Calculated properties

[rev-vdW-DF2] monoclinic CrPTe₃ in C2/m, -1% isotropic strain within the (001) plane: magnetization M = 0.6 μ_B/atom
[LDA (VWN)] rhombohedral Ge₂PdRuSi₂ in R-3m: mean density of states in a window of roughly ±0.2 eV centred on E_F = 0.438 states/eV per atom
[LDA] Mn2CoAl3 in P4/mmm (remark: doubtful: it relaxed to a cell whose proportions differ from the given one's by over 8%): volume = 12 Å³/atom
[r²SCAN] orthorhombic AuCu₅Sn₂ in Amm2, -0.75% isotropic strain within the (001) plane: mean density of states in a window of roughly ±0.2 eV centred on E_F = 0.245 states/eV per atom, E(ε) − E(0) = 0.783 meV atom⁻¹, direction-averaged in-plane stress σ_ip (positive for tension) = -1.090 GPa
[PBEsol] tetragonal CoPdPt₂ in P4/mmm, moments aligned ↑↑↓↓: largest single-site spin moment (m_max) = 1.804 μB, mean density of states in a window of roughly ±0.4 eV centred on E_F = 1.413 states/eV per atom
[CAM-B3LYP] rhombohedral Ni₂O₆ScTa in R3: theoretical E_gap = 7.9 eV
[SevenNet-l3i5 (machine-learned potential)] Y4PtNi3 in I4/mmm: min. optical phonon freq. at Γ (imag. as negative) = 31.80 cm^-1
[MACE-MPA-0 (machine-learned potential)] orthorhombic CrMn₆V₅ in Immm: min. optical phonon freq. at Γ (imag. as negative) = 153.4 cm^-1
[HSE06] rhombohedral AlB₂Ga₂P₅ in R3m, under uniaxial strain of +2% in the [0001] direction: theoretical E_gap = 1.4 eV
[r²SCAN] triclinic C₄MoNb₂Ta in P-1, P-1 configuration: formation energy from the elements = -0.5 eV/atom
[r2SCAN+D3(BJ)] monoclinic Al₂GaS₃ in C2/m: formation energy from the elements = -1.0 eV/atom
[PET-OMAD-S (machine-learned potential)] BaIn6Al2 in P4/mmm: formation energy from the elements = -0.1 eV/atom
[PBEsol] Mo5Fe3 in Cmmm: magnetization M = 0.7 μ_B/atom
[HSE06] tetragonal AsInSc₂Y in P4/mmm: mean density of states in a window of roughly ±0.2 eV centred on E_F = 0.386 states/eV per atom
[SevenNet-l3i5 (machine-learned potential)] trigonal Al₂BaO₈Zr₂ in P-3: min. optical phonon freq. at Γ (imag. as negative) = 66.30 cm^-1
[PBEsol] orthorhombic Ga₅Ru₂Sr in Immm, [010]–[100] shear strain: +4.5%: mean density of states in a window of roughly ±0.2 eV centred on E_F = 0.502 states/eV per atom, E(ε) − E(0) = 5.483 meV atom⁻¹, shearing stress (τ) = 2.129 GPa
[HSE06] orthorhombic Ge₆K in Cmcm: formation energy from the elements = 0.0 eV/atom
[AM05] orthorhombic IrLa₂OsSi₄ in Amm2: mean density of states in a window of roughly ±0.2 eV centred on E_F = 0.447 states/eV per atom
[r²SCAN] orthorhombic IrMnRhV in Pmmm (remark: doubtful): mean density of states in a window of roughly ±0.2 eV centred on E_F = 0.944 states/eV per atom, avg. Fermi velocity v_F = 3.538 10⁵ m/s, spin polarization near E_F = -29.58 %, Voigt–Reuss–Hill shear modulus = 107.7 GPa, VRH Young's modulus = 275.7 GPa, largest single-site spin moment (m_max) = 3.420 μB
[LDA] orthorhombic CoFe₂Ni₅ in Cmmm: mean density of states in a window of roughly ±0.2 eV centred on E_F = 0.914 states/eV per atom, spin polarization near E_F = -60.26 %, largest single-site spin moment (m_max) = 2.704 μB
[HSE06] monoclinic MgS₂Zn in Pm: theoretical E_gap = 3.8 eV
[PBEsol] orthorhombic Ge₂NbTaZr₂ in Immm, -1.2% isotropic strain within the (001) plane: volume = 18 Å³/atom
[r²SCAN] monoclinic Co₂Si₃Y₃ in C2/m: formation energy from the elements = -0.6 eV/atom
[r²SCAN] CoNi7Si2Ge2 in Pm, at 15 GPa: distance from germanium to the furthest atom in its first coordination sphere = 2.623 angstrom, volume strain ε_V = -6.357 %
[PBEsol] rhombohedral Fe₅MnNi in R3m (remark: doubtful): volume = 10 Å³/atom
[PBEsol] tetragonal RhV in P4/mmm: Debye temperature (elastic) = 474.1 K
[rev-vdW-DF2] triclinic HfS₅TeZr₂ in P1, +2% isotropic strain within the (001) plane: volume = 25 Å³/atom
[PBEsol] rhombohedral Mg₂O₆TiZr in R3 (remark: doubtful): hole effective mass (harmonic mean over directions) = 2.062 m0
[BEEF-vdW] tetragonal Ge₃HfLa₂Rh₄ in P-4m2: mean density of states in a window of roughly ±0.2 eV centred on E_F = 0.540 states/eV per atom
[PET-OMat-S+D3(BJ) (machine-learned potential)] Cd4Zn3S6Se in R3m: Voigt–Reuss–Hill shear modulus = 20.64 GPa, VRH Young's modulus = 55.71 GPa, elastic stiffness c11 = 91.22 GPa, elastic stiffness c12 = 44.16 GPa, elastic stiffness c13 = 43.38 GPa, elastic stiffness c33 = 114.2 GPa
[PBEsol] cubic ReRu₂Sb in Fm-3m, keeping the MnRu₂Sb lattice: mean density of states in a window of roughly ±0.2 eV centred on E_F = 1.472 states/eV per atom, avg. Fermi velocity v_F = 2.551 10⁵ m/s, spin polarization near E_F = 33.69 %, elastic stiffness c11 = 81.05 GPa, elastic stiffness c12 = 421.2 GPa, elastic stiffness c44 = 95.08 GPa
[MACE-MPA-0 (machine-learned potential)] tetragonal AgMoNb₂Ru₄ in P4/mmm (remark: doubtful: it relaxed to a cell whose proportions differ from the given one's by over 8%): bulk modulus K = 242 GPa